Calculated properties

diamond cubic elemental silicon, Re$_\text{Si}$ center, charge 0, spin 1/2, about D2d symmetry, nucleus: Re with 4 Si at 2.37 Å, part of the defect and with the most spin
functional: HSE06
remark: a mean over unlike nuclei or directions
net spin on the atom (in its Voronoi cell): 0.858 electrons
net s spin on the atom (in its PAW sphere): 0.013 electrons
net d spin on the atom (in its PAW sphere): 0.763 electrons

monoclinic hafnium(IV) oxide, Al$_\text{Hf}$ center, charge 0, spin 1/2, about C1 symmetry, nucleus: Hf with 7 O at 2.04 to 2.29 Å, 2.29 Å from the atom with the most spin
functional: DD-PBE0 on HSE06 geometries
remark: a lower, rearranged state exists
net spin on the atom (in its Voronoi cell): -0.011 electrons

monoclinic zirconium(IV) oxide (No. 14), F$_\text{i}$-H$_\text{i}$, charge +1, spin 1/2, about C1 symmetry, nucleus: F with 2 O at 2.14 to 2.31 Å and 3 Zr at 2.25 to 2.47 Å, part of the defect, 2.14 Å from the atom with the most spin
functional: r2SCAN on HSE06 geometries
net spin on the atom (in its Voronoi cell): 0.082 electrons

4H-carborundum (No. 186), Cr$_\text{Si}$ center, 4H polytype, charge +1, spin 1/2, on the hexagonal site of Si, about C1 symmetry, nucleus: Si with 4 C at 1.87 to 1.91 Å, 3.1 Å from the atom with the most spin, the lower in isotropic coupling's size of 2 such
functional: r2SCAN on HSE06 geometries
net spin on the atom (in its Voronoi cell): 0.005 electrons

β-trisilicon tetranitride, Au$_\text{Si}$ center, charge +1, spin 1, about C1 symmetry, nucleus: Si with 4 N at 1.70 to 1.76 Å, 1.76 Å from the atom with the most spin
functional: DD-PBE0 on HSE06 geometries
net spin on the atom (in its Voronoi cell): 0.008 electrons